Simulation summary

compound	symmetry	theory	result
CaAg2SnSe4	I222, no. 23	r²SCAN+rVV10	effective mass of holes in the c direction 0.21 mₑ; a-axis hole mass mh,a 0.39 mₑ; hole effective mass along [010] 1.2 mₑ
MgInRhO4	P4_122, no. 91	DFT-r2SCAN	C11 254 GPa; C12 117 GPa; C13 156 GPa; C33 226 GPa; C44 73.6 GPa; C66 33.1 GPa
Ag3IrO4	P4_122, no. 91	DFT-r2SCAN	Bader partial charge averaged over Ag sites 0.63 e; Bader partial charge averaged over Ir sites 1.98 e; Bader partial charge averaged over O sites -0.96 e
ScMgZnAl	Pmmm, no. 47	DFT-r2SCAN	scandium 3d occupation number per atom 2.2; centroid of the occupied Sc 3d PDOS (EF = 0) -1.53 eV; zinc 3d occupation number per atom 10; centroid of the occupied Zn 3d PDOS (EF = 0) -7.32 eV; aluminum 3p occupation number per atom 3.0; centroid of the occupied Al 3p PDOS (EF = 0) -2.50 eV